DFT results

RPBE//rev-vdW-DF2 run on splitting of SiI₃OCH(CH₃)₂* into CH₃CH(CH₃)O* and SiI₃* on the C54-TiSi₂(111) surface with silicon as the outermost layer (remark: only an estimate, as no saddle converged) finished: energy of the transition state relative to the gas-phase reactant = 1.54 eV
rev-vdW-DF2//r2SCAN+rVV10 run on Mo(110) (one adatom), reaction Mo(CO)* → Mo(CO)(g) at the added Mo atom (originally bonded to 4 Mo), A = 1.75 nm² per surface cell (remark: not checked against measurements) finished: desorption energy of the etch product = 6.94 eV